First-principles data

Na2TlBi (Fm-3m) | DFT-r2SCAN | high-frequency dielectric constant 41.64
PdPt2In3 (Cmmm) | r2SCAN+rVV10 | enthalpy of formation -0.58 eV/atom
BaPd5P3 (Cmcm) | DFT-r2SCAN | calculated band gap 0.00 eV
SbPO4 (P21/m) | DFT-HSE06 | calculated minimum direct band gap 5.61 eV
Tb3CuGeO7 (P63) | DFT-HSE06 (remark: 4f levels left out) | calculated band gap 3.54 eV
Hg2InNbF6 (P-31m) | r2SCAN+rVV10 | net spin moment 0.00 μB per atom
LiNbMoO6 (P21) | r2SCANh | calculated minimum direct band gap 3.52 eV | mass density 4.63 g/cc
Lu2CdTe4 (Fd-3m) | r2SCAN+rVV10 | net spin moment 0.00 μB per atom
Sr3Cd6Sb4P2 (C2/m) | r2SCAN+rVV10 | net spin moment 0.00 μB per atom
PbMo2O6 (P4/mmm), wavelength: 633, thickness: 10 | PBEsol, for the best-conducting or the mean polarisation | ħω_p of the lowest plasmon (most conductive polarisation or polarisation average) 1.83 eV
ReSeS (P-1) | r2SCAN+rVV10 | mean atomic volume 19.7 Å3/atom
Na4H3(OH) (R3m) | DFT-HSE06 | calculated band gap 4.63 eV
AuTl (Fm-3m) | r2SCAN+rVV10 | calculated band gap 0.00 eV [observed: AuTl (phase not stated): band gap = 0 eV (a metal, no gap)]
BeThN2 (I-42d) | r2SCAN+rVV10 (remark: without LO-TO splitting) | highest-frequency Γ mode without LO–TO splitting 622 1/cm
MoReB2 (Amm2) | time-dependent LDA | TDDFT principal electron energy-loss peak position 27.7 eV
SnIr2Se2S (Pm), element: Sn | a learned potential, harmonic, on a structure that the potential relaxed and DFT didn't | MLIP-predicted lowest ω_opt(Γ) (< 0 if imaginary) 97 1/cm | highest Γ-point phonon frequency without LO-TO splitting (machine-learning potential) 351 1/cm | phonon ω_min over cell-doubling q (ML potential, < 0 if imaginary) 59 1/cm | phonon ω_max (MLIP) 351 1/cm | MLIP-predicted mean phonon wavenumber 196 1/cm | MLIP ratio of the top to the bottom of the first phonon gap (1 if gapless) 1.03